When the band of the symmetric N-C stretch of CH3 bonded to N (mixed with the torsion of OH bonded to Si; the lower in wavenumber of 2 such; one mode per cell) at the reacting site after the step O-SiMe3* + SiH(NMe2)3 → O-SiH(NMe2)2* + SiMe3(NMe2) (earlier: SiMe3(NMe2) binds at O-H and loses NMe2 as HNMe2) on α-cristobalite SiO2(101) with 4.9 single silanols per nm² (1.6 nm² cell) is calculated with DFT (PBEsol) (remark: not checked against measurements; the product may have lower forms; rough, from few k-points), the infrared intensity per cell, sum of the two in-plane polarizations is 26 km/mol.